First-principles data

Q: What does PBEsol against the same structure give for BaRh2Zn intermetallic (R-3m) (compare: structure)?
A: The energy in PBEsol above the lower structure in its try's report is -15 meV per atom.

Q: What does PBEsol against the same structure give for NaMnF4 (sodium manganese fluoride) (C2/m) (compare: structure)?
A: The energy in PBEsol above the lower structure in its try's report is 19 meV per atom.

Task: estimate the PBEsol against the same structure result for GdPtSn intermetallic (F-43m) (compare: structure).
Answer: energy in PBEsol above the lower structure in its try's report 121 meV per atom

Task: estimate the PBEsol against the same structure result for Ti2WAl (Fm-3m) (compare: structure).
Answer: energy in PBEsol above the lower structure in its try's report 36 meV per atom

Q: What does PBEsol against the same structure give for LiLuO2 (I41/amd) (compare: structure)?
A: The energy in PBEsol above the lower structure in its try's report is 0.0 meV per atom.

Task: estimate the PBEsol against the same structure result for KTaO3 (Ima2) (compare: structure).
Answer: energy in PBEsol above the lower structure in its try's report 77 meV per atom

Task: estimate the PBEsol against the same structure result for Ca2PtAu intermetallic (Fm-3m) (compare: structure).
Answer: energy in PBEsol above the lower structure in its try's report 29 meV per atom

Task: estimate the PBEsol against the same structure result for La2SeS2 (P-3m1) (compare: structure).
Answer: energy in PBEsol above the lower structure in its try's report 33 meV per atom

Task: estimate the PBEsol against the same structure result for CsCdAs (P63/mmc) (compare: structure).
Answer: energy in PBEsol above the lower structure in its try's report 42 meV per atom

Task: estimate the PBEsol against the same structure result for CrBO3 (Pnma) (compare: structure).
Answer: energy in PBEsol above the lower structure in its try's report 49 meV per atom

Q: What does PBEsol against the same structure give for Cs2CrO4 (cesium chromium oxide) (C2/m) (compare: structure)?
A: The energy in PBEsol above the lower structure in its try's report is 21 meV per atom.

Q: What does PBEsol against the same structure give for Li4SnS4 (lithium tin sulfide) (I-4) (compare: structure)?
A: The energy in PBEsol above the lower structure in its try's report is 46 meV per atom.

Q: What does PBEsol against the same structure give for Ca(BH4)2 (P3121) (compare: structure)?
A: The energy in PBEsol above the lower structure in its try's report is 18 meV per atom.